Compound & Case & Method & Remark & d(Al–O) of the new bond in the product [Å] \\
\hline
amorphous HfO2 with 6.7 OH per nm² & reaction O-H* + AlMe2Cl → O-AlMeCl* + CH4 (first ligand exchange), 1.19 nm² cell & r2SCAN+rVV10 & one patch of a glass that a learned potential made; other bonds change too & 1.82 \\